{"formula": "Hg2Ge2P3Bi", "sg": "C2", "xc": "PET-MAD-S 1.6 (machine-learned potential)", "cell volume per atom [Å3/atom]": 25.1}
{"formula": "MgHgZn2S4", "sg": "R3m", "case": "-2.4% biaxial strain in the (0001) plane", "xc": "PET-MAD-S 1.6+D3(BJ) (machine-learned potential)", "strain energy [meV per atom]": 9.150, "average of the two in-plane principal stresses (tension taken as positive) [GPa]": -2.898}
{"formula": "BaAuIn3", "sg": "I4mm", "xc": "HSE06 hybrid DFT", "lowest q = 0 optical phonon frequency ν_opt (minus sign if imaginary) [cm^-1]": 47.44}
{"formula": "Mn9CoPt2", "sg": "P-3m1", "xc": "DFT (PBEsol)", "remark": "not the ground state", "cell volume per atom [Å3/atom]": 11.2}
{"formula": "PbSi3CGe3", "sg": "Pmm2", "case": "+1.2% biaxial strain in the (100) plane", "xc": "GFN1-xTB (tight binding)", "strain energy [meV per atom]": 2.976, "average of the two in-plane principal stresses (tension taken as positive) [GPa]": 1.796}
{"formula": "TaNb2Mo5", "sg": "I4/mmm", "case": "-1.5% biaxial strain in the (001) plane, other dimensions held", "xc": "PET-OMat-S (machine-learned potential)", "lowest q = 0 optical phonon frequency ν_opt (minus sign if imaginary) [cm^-1]": 129.8}
{"formula": "YCuSe2", "sg": "Pnma", "xc": "DFT (PBEsol)", "direction-averaged hole mass mh (harmonic mean) [m₀]": 0.357, "isotropic shear modulus μ (Hill approximation) [GPa]": 22.39, "Young's modulus (Voigt–Reuss–Hill average) [GPa]": 59.97, "longitudinal wave velocity of the polycrystalline aggregate [km s⁻¹]": 4.009}
{"formula": "LaRh2GeP", "sg": "I4mm", "xc": "PET-OMAD-S (machine-learned potential)", "cell volume per atom [Å3/atom]": 17.2}
{"formula": "ordered Ba0.5Ca0.5Au", "sg": "P4/mmm", "xc": "MS-B86bl", "computed E_gap [eV]": 0.00}
{"formula": "HfZrPtSe6", "sg": "P3m1", "case": "+1.12% shear strain between [11-20] and [1-100]", "xc": "optB88-vdW", "strain energy [meV per atom]": 0.433, "shear stress component [GPa]": 0.510}
{"formula": "Ti3Fe2Ga3", "sg": "P-62m", "xc": "BEEF-vdW", "enthalpy of formation [eV/atom]": -0.37}
{"formula": "VWB2", "sg": "Amm2", "case": "at 10 GPa", "xc": "r2SCAN meta-GGA", "mean density of states in a window of roughly ±0.2 eV centred on EF [states/eV per atom]": 0.405, "Fermi velocity averaged over the Fermi surface [10⁵ m/s]": 5.123}
{"formula": "TaNbAsP", "sg": "Pc", "xc": "SOGGA", "bulk modulus [GPa]": 203}
{"formula": "Ga4Al3NAs6", "sg": "R3m", "case": "on the lattice of Ga4Al3NP6", "xc": "DFT (PBEsol)", "computed E_gap [eV]": 0.00}
{"formula": "SrAu2AlSn", "sg": "Imm2", "xc": "DFT (PBEsol)", "Debye temperature (elastic) [K]": 179.5}
{"formula": "ordered TiSi0.5Ge1.5", "sg": "Amm2", "case": "on the lattice of Mo2SiGe3", "xc": "HISS+SOC", "mean density of states in a window of roughly ±0.2 eV centred on EF [states/eV per atom]": 0.541}